hafnium zirconium titanium nitride Hf₂ZrTiN₂ in Amm2, (0 1 0) surface plane, 15.0 Å film | HSE06 hybrid DFT | calculated E_gap 0.00 eV
Sc₂SbSe in Pnma | optPBE-vdW | calculated E_gap 0.00 eV
Ta₃Ti₂Tl₃ intermetallic in Amm2 | optB88-vdW (remark: doubtful: it includes the strain energy of another functional's geometry) | mixing energy relative to Ti₅Tl₃ and Ta₅Tl₃ in the Cmmm structure 29.05 meV per atom
lanthanum zirconium oxide La₂ZrO₅ in Cmcm, Liᵢ (q = 0) center, 32-atom cell | HSE06 hybrid DFT | calculated maximum gap around the Fermi energy 4.659 eV | calculated gap between the highest occupied and lowest unoccupied levels 0.000 eV
Y2Au3Zn4Al in P-4m2, Ni substituting for Zn (site 3 of 3), 1 in 16 | HSE06 hybrid DFT (remark: doubtful: it includes the strain energy of another functional's geometry) | substitution energy E_sub -0.01 eV
Sc₆C₂PSe₃ in P1̄, Scᵢ (q = 0) center, 36-atom cell, from the pure elements | r2SCAN meta-GGA (remark: doubtful) | ΔE_f 4.26 eV
hafnium tin platinum selenide HfSnPtSe₆, Pb_Sn center in a sheet, 1 in 4 | MS1 | CBM depth below vacuum 5.33 eV
GaTaO4 in I41md | MACE-MPA-0 (machine-learned potential) | V/N 11.2 Å³/atom
γ2-Al₈Mn₅ in R3m, Mg_Mn center (next to 6 Al and 6 Mn), 1 in 10 | HISS (remark: doubtful) | total spin magnetic moment of the cell 31.05 μ_B
Sr2AgCu3Sb4 in P-4m2, neutral Sr vacancy, 40-atom cell, from the pure elements | r2SCAN meta-GGA | ΔE_f 3.60 eV
LiH₂N, Ni_Li center in a sheet, 25% Ni | r2SCAN meta-GGA (remark: doubtful: the cell isn't fully relaxed) | E_vac − E_VBM 4.19 eV
Cs2UBr6 in Fm-3m, (111) surface, 12.7 Å film | MGGAC | net magnetization 0.22 μB per atom
UB2O6 in C2/c, sheet, 2 layers | HSE06+D3(BJ) (remark: doubtful) | effective mass of electrons 6.98 mₑ
CaZrCu₂ intermetallic in P4/mmm, Ca_Zr (q = 0) center, 32-atom cell, from the pure elements | vdW-DF2 (remark: doubtful: it includes the strain energy of another functional's geometry) | ΔE_f -0.13 eV
scandium indium nitride Sc₂InN₃ in Pmmn, (1 0 0) surface plane, 9.6 Å film | r2SCAN meta-GGA | E_vac − E_VBM 4.10 eV
Ba₃Pt₇Ga₂ intermetallic in C2/m, Al_Pt center (6-fold site), 1 in 21 | DFT (PBEsol) (remark: doubtful) | substitution energy E_sub -0.16 eV
Mg₂InBi intermetallic in P4/mmm, Pb_Bi center, 1 in 8 | r2SCAN meta-GGA | length of lattice vector a 4.849 angstrom | c-axis lattice parameter 4.232 angstrom | average bond length at the dopant site (12 nearest neighbors) 3.263 angstrom | lattice volume change on a per-atom basis -0.144 %
BiSb₂GaSe₆, sheet | GAM (remark: doubtful) | CBM depth below vacuum 4.54 eV
Nb₃Bi intermetallic in Pm3̄n, Sn_Bi center, 1 in 8 | BEEF-vdW (remark: doubtful: it includes the strain energy of another functional's geometry) | substitution energy E_sub -0.89 eV
Mg3Zn4S7 in Cm, neutral F interstitial, 42-atom cell, from the pure elements | r²SCAN+rVV10 | ΔE_f -2.28 eV
Ta₄Nb₅Rh intermetallic in P4/mmm | PET-MAD-S 1.6 (machine-learned potential) | lowest zone-centre optic mode frequency (negative when imaginary) 37.86 cm-1
Ti₃Mo₃Al₂ intermetallic in R32 | DFT-LDA | D(E) averaged from about 0.4 eV below to about 0.4 eV above E_F 1.104 states/eV per atom
LaAl₄ intermetallic in Immm, Hf_La center, 1 in 5 | optB86b-vdW (remark: doubtful: it includes the strain energy of another functional's geometry) | substitution energy E_sub 2.57 eV
Cs5CuBi2 in R-3m | PET-OMat-S (machine-learned potential) | single-crystal elastic constant C44 2.34 GPa | ν_VRH 0.332 | longitudinal wave speed c_L in a polycrystal 1.788 km s⁻¹ | transverse wave speed c_T in a polycrystalline solid 0.897 km s⁻¹ | θ_D from elastic constants 82.06 K
calcium zinc germanide Ca₅Zn₄Ge in P4/mmm | r2SCAN meta-GGA | D(E) averaged from about 0.2 eV below to about 0.2 eV above E_F 0.598 states/eV per atom
Ga₅N₂As₂Sb (112̄0) in R3m, 5.6 Å film | r²SCAN+D3(BJ) | CBM depth below vacuum 4.36 eV
PbFCl-type calcium hydride chloride in P4/nmm, Se_Cl center, 1 in 16 | AM05 (remark: doubtful: it includes the strain energy of another functional's geometry) | substitution energy E_sub 2.81 eV
CrGaAl₂ intermetallic in I4/mmm, Sb_Cr center, 1 in 8 | PBEsol+DMFT | maximum long-time d-shell magnetic moment in the paramagnetic phase 2.241 μ_B | max. instantaneous d moment 2.847 μ_B
CuAsSe₂ (1 0 0) in Pna2₁, 11.4 Å film | r²SCAN+D3(BJ) | E_surf 0.25 J m⁻²
TaNbV2N4 in P-6m2 | r2SCAN meta-GGA | D(E) averaged from about 0.4 eV below to about 0.4 eV above E_F 0.288 states/eV per atom
Ba3Au3Ag2 in Cmcm, (110) surface, 8.8 Å film | DFT (PBEsol) | calculated E_gap 0.00 eV
ScAuZnAl in F-43m, (110) surface, 11.4 Å film | r2SCAN meta-GGA | mean NN distance 2.709 angstrom | separation of the film's two opposite outermost atomic planes 10.20 angstrom | shortest nearest-neighbor distance 2.629 angstrom